r2SCAN meta-GGA predicts that Sr₂MgGa₃Sn₄ (P4̄m2) (remark: metallic, and in good metals electrons carry most of the heat) has a Pugh ratio (K/G) of 3.71, a compressional wave velocity of 3.38 km s⁻¹, a transverse sound velocity of 1.51 km s⁻¹, an average acoustic velocity of 1.70 km s⁻¹, a Debye temperature of 169 K and a lower limit of lattice thermal conductivity of 0.40 W/(m K).
r2SCAN meta-GGA predicts that Y₄GeSe₂S (P2/m) has a DOS(EF) of 0.32 per eV per atom.